Computed values

Within rMS-RPBEl, ZnHfN2 [P3m1] (+4.5% uniaxial deformation along [0001], cell otherwise fixed) is found to have a strain energy of 25.84 meV per atom and a stress along the uniaxial loading direction (positive for tension) of 14.41 GPa.
SnSi4 [I-4m2] was studied in HSE, where its lowest ω_opt(Γ) (< 0 if imaginary) equals 65.45 cm⁻¹.
RbLiPdF6 [P312] was studied in r²SCAN (remark: without LO-TO splitting), where its highest-frequency Γ mode without LO–TO splitting equals 608 cm⁻¹.
YPdP [P63/mmc] (biaxial ε∥ = +3%, (0001) plane) was studied in WC (remark: doubtful: the average over energy may be far from the value at the Fermi level itself, and can even change the other way), where its N(E) within ~0.2 eV of EF equals 0.368 states/eV per atom.